[r²SCAN] NbPdSi (Pnma), +1% uniaxial strain along [100]: atomic volume = 15.1 Å³/atom
[PET-OMAD-S (machine-learned potential)] ZnMg₄Te₅ (R3m): wavenumber of the lowest-lying optical phonon at the Brillouin zone centre (negative if imaginary) = 20.58 cm^-1
[r²SCAN] Ni₇Mn (Fm3̄m), at 8 GPa: magnetic moment per atom = 1.03 Bohr magnetons per atom
[r²SCAN] PbPd₂ (P6₃/mmc): ρ = 12.90 g/cm^3, nearest-neighbor distance averaged over all atoms = 2.752 Å, cell parameter a = 4.659 Å, lattice parameter c = 5.751 Å, ⟨d_NN⟩ (Pb site, 11-fold coordination) = 2.920 Å
[WC] Hg₄Cd₂S₃Se₃ (Cm), -0.8% biaxial strain in the (100) plane: atomic volume = 27.1 Å³/atom
[GGA-PBEsol] Hg₄Ba₂Si₃GeO₁₄ (Pm): formation energy per atom = -1.92 eV/atom
[TM] S (C2/c), +4.5% shear strain between [010] and [001]: direction-averaged hole mass m_h (harmonic mean) = 0.611 m₀
[GGA-PBEsol] In4SeS4 (C2/m): formation energy per atom = -0.51 eV/atom
[r2SCAN+D3(BJ)] CH₆BF₄N₃ (R3m), at 3 GPa (remark: without LO-TO splitting): highest phonon wavenumber at q = 0 (without LO–TO splitting) = 3651 cm^-1
[rev-vdW-DF2] W₇Ta (Cmmm): atomic volume = 16.1 Å³/atom
[r2SCAN+rVV10] Cr₂S₃Se (P3m1), +0.5% biaxial strain in the (0001) plane: calculated minimum vertical band gap = 0.508 eV
[rev-vdW-DF2] ZnCu₂MgO₄ (Pmm2): N(E) within ~0.2 eV of E_F = 0.335 states/eV per atom, spin polarisation near the Fermi level = -9.15 %, largest local spin magnetic moment μ_spin = 0.307 μB
[AK13] AlGaBSb₃ (Cm): electron effective mass = 0.24 m₀
[GGA-PBEsol] CoAlCu₁₀ (P6̄2m) (remark: doubtful): refractive index n (λ = 589 nm) = 1.790
[LDA] PdIr₂CoGe₄ (Pm): calculated E_g = 0.00 eV
[PET-OMat-S (machine-learned potential)] NiRuDy (Imma), -3.6% biaxial strain in the (100) plane: energy difference ΔE with respect to the unstrained lattice = 26.51 meV per atom, average in-plane stress (tensile positive) = -7.627 GPa